Computed values

## gaseous AlMe2(NMe3), name: dimethyl(trimethylamine)aluminium
ωB97M-V//ωB97X-D3(BJ) results
remark: not checked against measurements
vertical ionization energy: 5.45 eV
adiabatic ionization energy: 4.48 eV
adiabatic electron affinity: 0.23 eV
anion vertical detachment energy: 0.74 eV

## gaseous AcOnBu, name: butyl acetate
r2SCAN-D4//ωB97X-D3(BJ) results
remark: this method's mean absolute error is over its lab check's limit
vertical ionization energy: 9.70 eV

## gaseous InClI, name: chloroiodoindium
PBE0-D3(BJ)//ωB97X-D3(BJ) results
remark: not checked against measurements
vertical ionization energy: 8.54 eV
adiabatic ionization energy: 7.74 eV
adiabatic electron affinity: 3.20 eV

## gaseous GeCl, name: chlorogermylidyne radical
PBE0-D3(BJ)//ωB97X-D3(BJ) results
remark: not checked against measurements
vertical ionization energy: 7.53 eV
adiabatic ionization energy: 7.42 eV
vertical electron affinity: 1.17 eV
adiabatic electron affinity: 1.33 eV
anion vertical detachment energy: 1.47 eV

## gaseous tmeda, name: tetramethylethylenediamine
r2SCAN-D4//ωB97X-D3(BJ) results
remark: this method's mean absolute error is over its lab check's limit
vertical ionization energy: 7.43 eV

## gaseous B(NHMe)3, name: tris(methylamino)borane
ωB97M-V//ωB97X-D3(BJ) results
vertical ionization energy: 8.24 eV

## gaseous Ru(CO)(PMe3), name: carbonyl(trimethylphosphine)ruthenium
ωB97M-V//ωB97X-D3(BJ) results
remark: not checked against measurements; a ground state's spin is unsure
vertical ionization energy: 5.93 eV
adiabatic ionization energy: 5.69 eV
vertical electron affinity: 0.18 eV
adiabatic electron affinity: 0.43 eV

## gaseous SiOF(OH), name: fluoro(hydroxo)oxosilicon
CCSD(T)//ωB97X-D3(BJ) results
remark: not checked against measurements
vertical ionization energy: 11.68 eV
adiabatic ionization energy: 11.03 eV
vertical electron affinity: 0.27 eV
adiabatic electron affinity: 1.02 eV
anion vertical detachment energy: 2.29 eV

## gaseous CFClBr, name: bromochlorofluoromethyl radical
PBE0-D3(BJ)//ωB97X-D3(BJ) results
remark: not checked against measurements
vertical ionization energy: 9.07 eV
vertical electron affinity: 0.69 eV
adiabatic electron affinity: 2.02 eV
anion vertical detachment energy: 3.28 eV

## gaseous RuCl2Br2, name: dibromodichlororuthenium
PBE0-D3(BJ)//ωB97X-D3(BJ) results
remark: not checked against measurements
vertical ionization energy: 9.18 eV
adiabatic ionization energy: 9.14 eV
vertical electron affinity: 2.95 eV
adiabatic electron affinity: 3.99 eV
anion vertical detachment energy: 4.48 eV

## gaseous GeCl3(NiPr2), name: trichloro(diisopropylamino)germane
r2SCAN-D4//ωB97X-D3(BJ) results
remark: not checked against measurements
vertical ionization energy: 8.31 eV
adiabatic ionization energy: 7.82 eV
adiabatic electron affinity: 1.49 eV
anion vertical detachment energy: 2.96 eV

## gaseous Br2, name: bromine
CCSD(T)//ωB97X-D3(BJ) results
vertical ionization energy: 10.44 eV
adiabatic ionization energy: 10.42 eV